Simulation summary

## CaB2N3H13 [P21/c], point defect C_N (site 3 of 3), 1 of 12 replaced
HSE06+D3 results
remark: doubtful: two programs disagree under rVV10
b lattice parameter: 7.015 Å

## Cu2SrO3 [Cmmm], point defect F_O (3-fold site), doped with 16.7% fluorine
DFT-r2SCAN results
remark: doubtful
b lattice parameter: 11.43 Å

## Ga3Ba2Si [Fmmm]
DFT-r2SCAN results
b lattice parameter: 10.27 Å
lattice parameter c: 15.01 Å